First-principles data

We ran PET-MAD-S 1.6 (machine-learned potential) on a neutral In vacancy in ZrPtIn in F-43m (24-atom cell, from the pure elements) and found that its defect formation enthalpy ΔHf is 2.8 eV.

We ran GGA-PBEsol on MnAu5Cu6 in Immm (remark: without LO-TO splitting) and found that its ω_max(Γ) is 219 1/cm.

When Ta2W3(1 1 0) in P4/mmm (t_film = 9.0 Å) is calculated with optB88-vdW, the electronic density of states near the Fermi level (within about 0.2 eV) is 0.723 states/eV per atom.

When a neutral Co vacancy in Co3Ni in P63/mmc (24-atom cell, Co-rich) is calculated with vdW-DF-cx (remark: doubtful: it includes the strain energy of another functional's geometry), the defect formation enthalpy ΔHf is 2.5 eV.